Simulation summary

r2SCAN+rVV10 predicts that a monoclinic BaBiO3(001)/4H SiC(0001)B junction, fit 2 has a work of separation W_sep of 3.10 J/m^2, a shortest nearest-neighbor distance across the interface of 1.62 Å and an interfacial dipole energy of -1.77 eV.

r2SCAN+rVV10 predicts that a bcc Ta(110)/PuBr3-type DyCl3(010) junction, fit 2 (remark: this method failed a lab check: work of separation) has a work of separation W_sep of 0.394 J/m^2.